First-principles data

Hf3ZrN (space group Cm), (110) slab
functional: r²SCAN
specific surface energy: 2.16 J/m²

Ni3RhSi8 (space group Pm-3m), (110) slab, NSP calculation
functional: r²SCAN
specific surface energy: 1.36 J/m²

La6CoPb2 (space group Fm-3m), (211) slab, NSP calculation
functional: r²SCAN
specific surface energy: 0.75 J/m²

La4YTe7 (space group Cm), (20-3) slab
functional: r2SCAN+rVV10
specific surface energy: 0.61 J/m²

filled skutterudite PrRu4Sb12, (110) slab
functional: r²SCAN
specific surface energy: 1.03 J/m²

Ba2CuO2Cl (space group R-3m), (10-11) surface
functional: r2SCAN+rVV10
specific surface energy: 0.70 J/m²

ThCr2Si2C (space group P4/mmm), (100) surface
functional: r²SCAN
specific surface energy: 1.83 J/m²

Zr5CN4 (space group R-3m), (10-17) slab
functional: PBEsol
specific surface energy: 1.97 J/m²

ZrNb2Fe9 (space group R-3m), (10-14) slab
functional: r²SCAN
specific surface energy: 2.66 J/m²

SrAlGeH (space group P3m1), (11-20) slab
functional: r2SCAN+rVV10
specific surface energy: 1.10 J/m²

Cs16OF15 (space group R-3m), (0001) slab
functional: r²SCAN
remark: perhaps lowered by a distortion
specific surface energy: 0.22 J/m²

La2Ni3IrGe4 (space group P4mm), (103) slab, NSP calculation
functional: r²SCAN
specific surface energy: 1.27 J/m²

scheelite-type SrMoO4 (space group I41/a), (114) slab
functional: r²SCAN
specific surface energy: 0.63 J/m²

CuIn3 (space group P21/m), (101) slab
functional: r²SCAN
specific surface energy: 0.47 J/m²

LaPt5 (space group P6/mmm), (30-31) slab
functional: r²SCAN
specific surface energy: 1.68 J/m²

Nb3N (space group Pnma), (210) surface
functional: LDA
specific surface energy: 2.67 J/m²